First-principles data

F₃NRbV (P4mm, tetragonal) / r2SCAN / net moment: 0.00 μB/atom
Ge₂O₅Rb₂ (R3̄c, rhombohedral) / r²SCAN+rVV10 / net moment: 0.00 μB/atom